Computed values

crystal  symmetry  case  functional  remark  top optical phonon [cm-1]
CdHgSTe  P3m1, #156  -  DFT-PBEsol  without LO-TO splitting  240
InGaB5Sb7  R3m  -  PET-OMat-S (machine-learned potential)  without LO-TO splitting  576
Al₂Mo₅  C2/m, #12  -  DFT-PBEsol  without LO-TO splitting  342
Sc₄InGaC₂  R3̄m, #166  -  DFT-PBEsol  without LO-TO splitting  530
AgNaTa₂O₆  Amm2, #38  -  SevenNet-0 (machine-learned potential)  without LO-TO splitting  833
C5H10CdN4O4S2  P212121  at 6 GPa  r2SCAN+D3(BJ)  without LO-TO splitting  3568
Zr₂CoNiSi₂  C2/m, #12  -  PET-OMat-S (machine-learned potential)  without LO-TO splitting  378
USb₂O₆  P3̄m1, #164  -  DFT-r2SCAN  without LO-TO splitting  616
SnAs₂Se₂Te₂  I4̄m2, #119  -  PET-OMat-S (machine-learned potential)  without LO-TO splitting  152
PtGeO  Pca2₁, #29  -  DFT-PBEsol  without LO-TO splitting  550
Au₂AlGaSSe₃  P1, #1  -  DFT-PBEsol  without LO-TO splitting  392
CsHSe  P2₁/m, #11  -  PBEsol+D4  without LO-TO splitting  2286
potassium aluminate  Pbca, #61  (001) biaxial strain, ε = +0.8%  DFT-r2SCAN  without LO-TO splitting  918
MnTa3B4  Pmm2  -  MACE-MPA-0 (machine-learned potential)  without LO-TO splitting  622
Ca₃Au₂Mg₂Sb₄  P3̄m1, #164  -  MACE-MPA-0 (machine-learned potential)  without LO-TO splitting  234
L12 yttrium trialuminide  -  -  PET-OMAD-S (machine-learned potential)  without LO-TO splitting  288
Ti₆CoPd  I4/mmm, #139  -  DFT-PBEsol  without LO-TO splitting  283
Sr₄Pt₃P  Pmm2, #25  -  DFT-HSE06  without LO-TO splitting  324
C₁₄H₁₀Cl₄FeO₂S₇  P1̄, #2  at a pressure of 4 GPa  r2SCAN+D3(BJ)  without LO-TO splitting  3240
Pd₂CuGa  P4/mmm, #123  (001) biaxial strain, ε = +0.8%  DFT-PBEsol  without LO-TO splitting  228
CoCu₃  Pmmn, #59  -  EAM (force field)  not the ground state; without LO-TO splitting  277
Ba₅Ga  P4/mmm, #123  -  PET-OMat-S (machine-learned potential)  without LO-TO splitting  93
SrCuOF  P4/nmm, #129  -  BLYP+D3(BJ)  without LO-TO splitting  408
Hg₃ZnSe₂Te₂  Pmm2, #25  -  PET-OMAD-S (machine-learned potential)  without LO-TO splitting  184
Hf2ZrTiN4  Pmmm  -  HSE12s  without LO-TO splitting  594
Mg2HfIn  P4/mmm  -  DFT-HSE06  without LO-TO splitting  273
Ti₂AuAg  Pmm2, #25  -  EAM (force field)  without LO-TO splitting  233
CeZrSbO₆  P312, #149  -  SevenNet-l3i5 (machine-learned potential)  without LO-TO splitting  580
Nb₁₀Mo  C2/m, #12  -  PET-OMat-S (machine-learned potential)  without LO-TO splitting  210
Hf₃Pt₂NiGe₃  P3m1, #156  -  DFT-PBEsol  without LO-TO splitting  258
Y₂AuPd₃  P4mm, #99  -  DFT-r2SCAN  without LO-TO splitting  169
Rb₅AgO₂S  P4/mmm, #123  -  MACE-MPA-0 (machine-learned potential)  without LO-TO splitting  528